Relaxed structures from a DFT study of interstitial Ag in InAl3P4 (P-43m)

They can include metastable forms and reference structures, such as a clean host or a free molecule. Learned potentials proposed many of the starting structures, and made any amorphous part.

A periodic cell (AgAl18In6P24, net moment 1 μB), relaxed in HSE06:
49
Lattice="-5.5794 -5.5794 5.5794 -5.5794 5.5794 5.5794 -5.5794 0 -11.1589" pbc="T T T"
P -7.033 1.437 -7.036
Al -8.369 -2.713 -5.581
In -5.569 -0.008 -5.588
Al -8.366 2.741 -5.582
P -9.759 -4.058 -4.085
P -7.016 -1.442 -4.12
P -9.701 1.437 -4.128
Al -8.359 -0.003 -2.797
Al -2.787 0 -2.799
Al -11.097 2.855 -2.843
Al -11.223 -2.72 -2.742
Al -5.508 2.715 -2.731
P -7.015 -4.111 -1.452
P -9.678 -1.467 -1.465
P -4.116 -1.453 -1.46
P -12.56 1.517 -1.5
P -9.683 4.132 -1.454
P -7.035 1.441 -1.447
Al -8.352 -2.799 0.007
Ag -13.95 -0.021 0.003
In -11.047 -0.002 0.007
In -5.577 -0.007 -0.008
In -0.106 -0.002 -0.017
Al -8.351 2.787 -0.002
P -9.684 -4.141 1.442
P -4.127 1.44 1.442
P -7.036 4.129 1.437
P -12.551 -1.516 1.511
P -1.478 -1.465 1.459
P -7.037 -1.449 1.45
P -9.68 1.48 1.474
Al -5.65 2.716 2.726
Al -5.594 -2.784 2.779
Al -13.937 0.012 2.829
Al -8.368 0.002 2.791
Al -2.798 -0.002 2.791
Al -11.147 2.795 2.794
P -7.061 -4.1 4.102
P -9.694 -1.454 4.133
P -4.14 -1.445 4.111
P -7.052 1.439 4.134
P -4.181 4.062 4.062
Al -8.385 -2.792 5.58
In -11.154 0.005 5.573
In -5.583 -0.008 5.577
Al -8.384 2.78 5.569
P -7.051 -1.442 7.026
P -9.724 1.47 7.028
Al -8.38 0.011 8.322

A periodic cell (AgAl18In6P24, charge -1), relaxed in HSE06:
49
Lattice="-5.5794 -5.5794 5.5794 -5.5794 5.5794 5.5794 -5.5794 0 -11.1589" pbc="T T T"
P -7.111 1.438 -7.038
Al -8.462 -2.775 -5.582
In -5.61 0.05 -5.583
Al -8.411 2.774 -5.563
P -7.021 -1.486 -4.177
P -9.74 1.42 -4.152
P -9.753 -4.171 -4.133
Al -8.343 -0.05 -2.85
Al -11.214 -2.858 -2.797
Al -2.822 -0.02 -2.773
Al -11.191 2.77 -2.787
Al -5.632 2.772 -2.775
Al -5.618 -2.78 -2.742
P -7.064 -4.172 -1.45
P -9.654 -1.646 -1.541
P -12.765 1.494 -1.492
P -4.16 -1.447 -1.416
P -7.05 1.418 -1.441
P -9.785 4.118 -1.409
In -10.266 0.71 -0.932
Al -8.397 -2.86 0.018
In -5.616 -0.006 0.035
In -0.043 -0.018 -0.023
Al -8.412 2.771 0.003
Ag -12.16 0.745 0.943
P -1.491 -1.451 1.449
P -9.734 -4.14 1.499
P -12.697 -1.556 1.508
P -7.09 -1.474 1.462
P -4.167 1.457 1.478
P -7.065 4.126 1.457
P -9.715 1.485 1.562
Al -5.633 -2.797 2.791
Al -14.025 -0.081 2.827
Al -8.414 -0.028 2.818
Al -2.842 -0.021 2.788
Al -5.634 2.79 2.799
P -7.084 -4.125 4.13
P -9.74 -1.482 4.136
P -4.206 -1.443 4.122
P -7.091 1.455 4.134
P -4.17 4.094 4.127
Al -8.414 -2.797 5.596
In -11.178 -0.016 5.585
In -5.653 -0.003 5.588
Al -8.41 2.792 5.598
P -9.745 1.45 7.044
P -7.081 -1.478 7.054
Al -8.436 -0.029 8.376

A periodic cell (AgAl18In6P24, charge +3), relaxed in HSE06 with forces of up to 0.14 eV/Å left:
49
Lattice="-5.5794 -5.5794 5.5794 -5.5794 5.5794 5.5794 -5.5794 0 -11.1589" pbc="T T T"
P -7.029 -1.459 -9.668
P -7.034 1.459 -7.04
Al -8.511 -2.628 -5.664
In -5.575 0.052 -5.574
Al -8.385 2.755 -5.594
P -9.697 -4.133 -4.133
P -12.611 -1.454 -4.125
P -7.023 -1.404 -4.127
P -9.734 1.461 -4.138
Al -11.187 -2.813 -2.808
Al -8.357 0.047 -2.82
Al -2.747 0.021 -2.789
Al -11.156 2.771 -2.775
Al -5.573 2.757 -2.777
Al -5.457 -2.638 -2.682
P -9.599 -1.54 -1.572
P -6.995 -4.131 -1.476
P -4.046 -1.362 -1.372
P -12.672 1.484 -1.411
P -7.048 1.461 -1.449
P -9.77 4.068 -1.373
In -11.029 -0.215 -0.12
Al -8.356 -2.812 0.003
In -5.593 0.037 0.022
Al -8.363 2.768 0.013
P -12.615 -1.497 1.445
P -7.037 -1.452 1.427
Ag -12.565 1.431 1.402
P -4.121 1.478 1.447
P -7.048 4.128 1.448
P -9.681 -4.116 1.468
P -9.736 1.468 1.475
Al -5.609 -2.788 2.765
Al -8.386 -0.057 2.788
Al -2.781 0.034 2.765
Al -5.583 2.776 2.77
Al -14.033 -0.174 2.869
P -4.207 -1.358 4.045
P -6.998 -4.109 4.148
P -9.692 -1.492 4.117
P -7.084 1.477 4.081
P -4.133 4.085 4.125
Al -8.359 -2.803 5.585
In -11.094 -0.072 5.599
In -5.639 0.026 5.569
Al -8.34 2.789 5.605
In -5.581 5.511 5.557
P -9.688 1.47 7.055
Al -8.393 -0.069 8.384

A periodic cell (AgAl18In6P24, charge +2, net moment 1 μB), relaxed in HSE06 with forces of up to 0.13 eV/Å left:
49
Lattice="-5.5794 -5.5794 5.5794 -5.5794 5.5794 5.5794 -5.5794 0 -11.1589" pbc="T T T"
P -7.031 -1.459 -9.676
P -7.038 1.458 -7.039
Al -8.502 -2.654 -5.666
In -5.575 0.043 -5.58
Al -8.383 2.77 -5.59
P -9.714 -4.143 -4.135
P -7.025 -1.417 -4.13
P -9.723 1.458 -4.132
Al -11.187 -2.813 -2.813
Al -8.352 0.044 -2.814
Al -2.753 0.027 -2.794
Al -11.165 2.77 -2.784
Al -5.572 2.772 -2.782
Al -5.461 -2.66 -2.686
P -9.603 -1.546 -1.568
P -7 -4.138 -1.455
P -4.05 -1.375 -1.381
P -12.654 1.465 -1.423
P -7.039 1.46 -1.45
P -9.764 4.062 -1.383
In -11.024 -0.191 -0.127
Al -8.351 -2.809 0.01
In -5.589 0.031 0.023
Al -8.358 2.77 0.017
P -12.615 -1.481 1.448
P -7.04 -1.45 1.438
Ag -12.563 1.426 1.402
P -9.689 -4.119 1.461
P -9.727 1.454 1.462
P -4.123 1.475 1.451
P -7.043 4.124 1.453
Al -5.606 -2.793 2.768
Al -8.381 -0.03 2.792
Al -2.784 0.032 2.766
Al -5.586 2.78 2.78
Al -14.039 -0.14 2.876
P -7.012 -4.114 4.14
P -9.692 -1.482 4.115
P -4.201 -1.371 4.055
P -7.068 1.467 4.099
P -4.131 4.093 4.123
Al -8.364 -2.798 5.581
In -11.105 -0.06 5.597
In -5.63 0.028 5.58
Al -8.343 2.784 5.604
In -5.587 5.528 5.555
P -7.038 -1.456 7.035
P -9.695 1.462 7.048
Al -8.392 -0.047 8.38

A periodic cell (AgAl18In6P24, charge +1), relaxed in DD-RSH-CAM:
49
Lattice="-5.5794 -5.5794 5.5794 -5.5794 5.5794 5.5794 -5.5794 0 -11.1589" pbc="T T T"
P -7.063 -1.45 -9.67
P -7.039 1.455 -7.017
Al -8.373 -2.691 -5.559
In -11.166 0.021 -5.567
In -5.57 0.023 -5.557
Al -8.369 2.742 -5.557
P -9.756 -4.048 -4.053
P -12.623 -1.431 -4.114
P -7.018 -1.425 -4.099
P -9.705 1.456 -4.1
Al -5.571 -2.76 -2.766
Al -8.349 0.024 -2.772
Al -2.795 0.014 -2.778
Al -11.107 2.854 -2.812
Al -11.218 -2.722 -2.722
Al -5.519 2.761 -2.722
P -9.672 -1.45 -1.454
P -12.572 1.524 -1.482
P -7.015 -4.086 -1.425
P -4.117 -1.432 -1.44
P -7.031 1.47 -1.43
P -9.696 4.142 -1.423
Al -8.356 -2.771 0.027
Ag -13.952 0.024 0.046
In -11.034 0.024 0.025
In -5.579 0.006 0.017
In -0.124 0.028 0.01
Al -8.352 2.812 0.018
P -9.688 -4.11 1.467
P -12.564 -1.485 1.528
P -7.04 -1.431 1.477
P -9.673 1.502 1.498
P -4.128 1.471 1.466
P -7.041 4.153 1.466
Al -5.591 -2.761 2.805
Al -8.362 0.016 2.813
Al -2.808 0.024 2.805
Al -5.636 2.763 2.763
Al -13.939 0.033 2.886
P -7.07 -4.078 4.12
P -9.691 -1.428 4.149
P -4.138 -1.425 4.131
P -4.167 4.098 4.093
P -7.049 1.471 4.151
Al -8.383 -2.764 5.604
In -11.156 0.014 5.596
Al -8.382 2.808 5.591
P -9.726 1.495 7.044
Al -8.383 0.036 8.318

A periodic cell (AgAl18In6P24, net moment 1 μB), relaxed in DD-RSH-CAM:
49
Lattice="-5.5794 -5.5794 5.5794 -5.5794 5.5794 5.5794 -5.5794 0 -11.1589" pbc="T T T"
P -7.034 1.439 -7.038
Al -8.369 -2.709 -5.581
In -5.569 -0.008 -5.588
Al -8.366 2.739 -5.582
P -9.757 -4.054 -4.081
P -7.017 -1.443 -4.116
P -9.7 1.439 -4.126
Al -8.359 -0.004 -2.797
Al -2.788 0.001 -2.799
Al -11.096 2.857 -2.844
Al -11.223 -2.718 -2.741
Al -5.507 2.714 -2.731
P -7.017 -4.109 -1.453
P -9.674 -1.47 -1.467
P -4.115 -1.454 -1.462
P -12.561 1.522 -1.504
P -9.681 4.129 -1.454
P -7.037 1.443 -1.449
Al -8.352 -2.799 0.009
Ag -13.95 -0.02 0.003
In -11.046 -0.002 0.005
In -5.577 -0.006 -0.008
In -0.108 -0.002 -0.016
Al -8.351 2.786 -0.001
P -9.683 -4.14 1.444
P -4.125 1.441 1.444
P -7.038 4.128 1.439
P -12.553 -1.519 1.515
P -7.038 -1.45 1.452
P -1.483 -1.467 1.461
P -9.678 1.481 1.475
Al -5.65 2.716 2.726
Al -5.594 -2.785 2.779
Al -13.938 0.011 2.833
Al -8.367 0.003 2.791
Al -2.798 -0.003 2.791
Al -11.146 2.794 2.795
P -7.063 -4.099 4.101
P -9.692 -1.455 4.13
P -4.138 -1.448 4.107
P -7.053 1.44 4.133
P -4.18 4.059 4.058
Al -8.386 -2.793 5.579
In -11.154 0.006 5.572
In -5.582 -0.008 5.577
Al -8.385 2.78 5.568
P -7.054 -1.445 7.025
P -9.722 1.472 7.029
Al -8.379 0.011 8.318

A periodic cell (AgAl18In6P24, charge -1), relaxed in DD-RSH-CAM:
49
Lattice="-5.5794 -5.5794 5.5794 -5.5794 5.5794 5.5794 -5.5794 0 -11.1589" pbc="T T T"
P -7.113 1.44 -7.041
Al -8.464 -2.774 -5.587
In -5.61 0.051 -5.583
Al -8.411 2.77 -5.561
P -7.02 -1.492 -4.179
P -9.748 -4.17 -4.131
P -9.738 1.418 -4.145
Al -8.341 -0.057 -2.852
Al -11.213 -2.86 -2.797
Al -2.82 -0.018 -2.771
Al -11.194 2.774 -2.794
Al -5.634 2.769 -2.773
Al -5.614 -2.779 -2.74
P -7.067 -4.171 -1.456
P -9.656 -1.644 -1.538
P -12.765 1.498 -1.5
P -4.156 -1.447 -1.417
P -7.056 1.417 -1.442
P -9.786 4.108 -1.408
In -10.271 0.711 -0.927
Al -8.397 -2.861 0.016
In -5.617 -0.006 0.036
In -0.04 -0.017 -0.025
Al -8.406 2.775 0.006
Ag -12.167 0.75 0.95
P -1.494 -1.447 1.447
P -9.732 -4.138 1.501
P -12.699 -1.562 1.51
P -7.093 -1.476 1.462
P -4.167 1.461 1.479
P -7.064 4.129 1.46
P -9.706 1.489 1.563
Al -5.634 -2.796 2.79
Al -14.029 -0.088 2.831
Al -8.412 -0.029 2.819
Al -2.844 -0.018 2.786
Al -5.634 2.791 2.8
P -7.085 -4.121 4.13
P -9.739 -1.486 4.133
P -4.206 -1.443 4.117
P -7.092 1.458 4.132
P -4.166 4.09 4.126
Al -8.414 -2.795 5.596
In -11.177 -0.014 5.583
In -5.653 -0.003 5.589
Al -8.409 2.793 5.599
P -9.743 1.453 7.046
P -7.082 -1.481 7.057
Al -8.437 -0.031 8.374

A periodic cell (AgAl18In6P24, charge +3), relaxed in DD-RSH-CAM with forces of up to 0.15 eV/Å left:
49
Lattice="-5.5794 -5.5794 5.5794 -5.5794 5.5794 5.5794 -5.5794 0 -11.1589" pbc="T T T"
P -7.033 -1.46 -9.668
P -7.039 1.462 -7.041
Al -8.508 -2.634 -5.665
In -5.575 0.051 -5.574
Al -8.383 2.759 -5.592
P -9.702 -4.13 -4.13
P -7.024 -1.406 -4.126
P -9.729 1.464 -4.136
Al -11.19 -2.813 -2.808
Al -8.356 0.043 -2.82
Al -2.748 0.018 -2.789
Al -11.157 2.771 -2.778
Al -5.575 2.76 -2.778
Al -5.459 -2.643 -2.68
P -9.595 -1.547 -1.576
P -6.999 -4.129 -1.466
P -7.051 1.464 -1.453
P -4.045 -1.365 -1.375
P -12.672 1.486 -1.424
P -9.768 4.065 -1.376
In -11.026 -0.211 -0.125
Al -8.355 -2.812 0.007
In -5.594 0.036 0.021
Al -8.361 2.769 0.014
P -12.616 -1.494 1.446
P -7.038 -1.453 1.432
Ag -12.563 1.428 1.401
P -4.118 1.48 1.449
P -9.68 -4.113 1.473
P -9.728 1.47 1.477
P -7.048 4.124 1.453
Al -5.608 -2.788 2.766
Al -8.385 -0.058 2.788
Al -2.781 0.031 2.765
Al -5.582 2.775 2.772
Al -14.033 -0.17 2.872
P -4.204 -1.361 4.044
P -7.002 -4.105 4.144
P -9.692 -1.492 4.115
P -7.087 1.48 4.08
P -4.13 4.084 4.123
Al -8.361 -2.803 5.582
In -11.095 -0.071 5.602
In -5.638 0.025 5.57
Al -8.342 2.789 5.605
In -5.583 5.512 5.557
P -7.035 -1.457 7.033
P -9.686 1.473 7.059
Al -8.392 -0.07 8.382

A periodic cell (AgAl18In6P24, charge +2, net moment 1 μB), relaxed in DD-RSH-CAM with forces of up to 0.13 eV/Å left:
49
Lattice="-5.5794 -5.5794 5.5794 -5.5794 5.5794 5.5794 -5.5794 0 -11.1589" pbc="T T T"
P -7.035 -1.459 -9.675
P -7.041 1.461 -7.04
Al -8.501 -2.657 -5.666
In -5.575 0.044 -5.58
Al -8.382 2.772 -5.589
P -9.717 -4.141 -4.132
P -7.026 -1.417 -4.128
P -9.72 1.461 -4.132
Al -11.19 -2.813 -2.813
Al -8.352 0.043 -2.815
Al -2.753 0.025 -2.794
Al -11.166 2.771 -2.786
Al -5.574 2.773 -2.782
Al -5.463 -2.662 -2.684
P -9.597 -1.552 -1.573
P -7.041 1.463 -1.453
P -7.003 -4.136 -1.448
P -4.048 -1.377 -1.383
P -12.656 1.467 -1.432
P -9.763 4.058 -1.385
In -11.021 -0.191 -0.132
Al -8.351 -2.809 0.013
In -5.59 0.031 0.022
Al -8.357 2.77 0.018
P -12.617 -1.48 1.449
P -7.041 -1.451 1.442
Ag -12.562 1.424 1.401
P -9.688 -4.116 1.466
P -9.722 1.456 1.463
P -4.121 1.477 1.453
P -7.045 4.121 1.458
Al -5.606 -2.792 2.769
Al -8.381 -0.031 2.792
Al -2.784 0.031 2.766
Al -5.585 2.78 2.781
Al -14.039 -0.138 2.878
P -7.014 -4.111 4.137
P -9.69 -1.484 4.113
P -4.199 -1.373 4.053
P -7.071 1.47 4.097
P -4.128 4.092 4.121
Al -8.365 -2.798 5.58
In -11.106 -0.061 5.599
In -5.629 0.027 5.58
Al -8.343 2.784 5.604
In -5.588 5.527 5.555
P -7.041 -1.458 7.035
P -9.692 1.465 7.052
Al -8.39 -0.048 8.379
